DFT results

We ran HISS on an O vacancy near the interface of Al2O3 on In-terminated InP(001) (3.3 Å into the amorphous Al2O3 from interface 2, the lower cation-terminated (001) face of InP against Al2O3, at a site bonded to 3 Al) (remark: one site in one model; one charge is only metastable; a nearby site is lower; a lower state of another sort isn't counted; includes a wider rearrangement of the stack; a lower structure may be missing; the same calculation in HSE06 missed its lab check) and found that its transition level above valence band of InP (+2/+1) is 2.43 eV and its transition level above valence band of InP (+2/0) is 1.84 eV.